First-principles data

GaAs (thickness 0.92 um, dopant conc. 1E+15 cm-3)
functional: PBE bands matched to HSE06, with golden-rule ionisation and PBE phonon scattering in an energy-diffusion equation
field at which a hole creates 10⁴ electron–hole pairs per centimetre travelled: 0.296 MV/cm

Ga4AsP3 (thickness 1 um, dopant conc. 1E+15 cm-3)
functional: PBE bands matched to HSE06, with golden-rule ionisation and PBE phonon scattering in an energy-diffusion equation
field at which a hole creates 10⁴ electron–hole pairs per centimetre travelled: 0.443 MV/cm

1.05 µm of Al3GaAs3P, doped to 1e15 cm⁻³
functional: PBE bands matched to HSE06, with golden-rule ionisation and PBE phonon scattering in an energy-diffusion equation
field at which a hole creates 10⁴ electron–hole pairs per centimetre travelled: 0.548 MV/cm

Al2Ga2As3P (thickness 1.15 um, dopant conc. 1E+15 cm-3)
functional: PBE bands matched to HSE06, with golden-rule ionisation and PBE phonon scattering in an energy-diffusion equation
field at which a hole creates 10⁴ electron–hole pairs per centimetre travelled: 0.484 MV/cm

0.8 µm of In4AsP3, doped to 1e15 cm⁻³
functional: PBE bands matched to HSE06, with golden-rule ionisation and PBE phonon scattering in an energy-diffusion equation
field at which a hole creates 10⁴ electron–hole pairs per centimetre travelled: 0.373 MV/cm